SnGeSi in P3m1, no. 156, point defect Ge_Si⁰ (next to 3 Ge and 1 Sn), 24 atoms/cell by DFT (r2SCAN) => mean outward NN displacement Δr around the defect 0.035 Å, max. displacement of host atoms 0.039 Å
Sn2S3Se in P3m1, no. 156, point defect Va_S⁰ (site 1 of 3), 24 atoms/cell by PBE+D3(BJ) => mean outward NN displacement Δr around the defect 0.021 Å, max. displacement of host atoms 0.672 Å
Na2MnCoAs2 in P-4m2, no. 115, point defect Va_Co⁰, 24 atoms/cell by DFT (PBE) (remark: doubtful) => mean outward NN displacement Δr around the defect 0.034 Å, max. displacement of host atoms 0.075 Å
chalcopyrite ZnGeAs2 in I-42d, neutral Ge vacancy, 32-atom cell by DFT (PBEsol) => mean outward NN displacement Δr around the defect -0.335 Å, max. displacement of host atoms 0.335 Å
Pt2CdSn in P-6m2, neutral Sn-on-Cd antisite, 32-atom cell by DFT (PBE) => mean outward NN displacement Δr around the defect -0.058 Å, max. displacement of host atoms 0.070 Å
Sr2RuNbO6 in I4/m, no. 87, point defect Va_O⁰ (6-fold site), 30 atoms/cell by DFT (PBEsol) => mean outward NN displacement Δr around the defect -0.085 Å, max. displacement of host atoms 0.200 Å
Sn2Si3C5 in R3m, no. 160, point defect Va_C⁰ (site 4 of 5), 30 atoms/cell by DFT (PBEsol) => mean outward NN displacement Δr around the defect 0.012 Å, max. displacement of host atoms 0.236 Å
KNiPS4 in P42/mnm, no. 136, point defect Va_Ni⁰ (site 2 of 2), 28 atoms/cell by DFT (r2SCAN) => mean outward NN displacement Δr around the defect 0.227 Å, max. displacement of host atoms 0.230 Å